Computed values

We ran r2SCAN+rVV10, with faces that PET-OMat relaxed and DFT didn't on Co5 Nb4 Sb5 (I-4, tetragonal) (face: (0 0 1)) and found that its formation energy of a 5 nm nanoparticle (slabs relaxed with an MLIP only) is -0.150 eV atom⁻¹.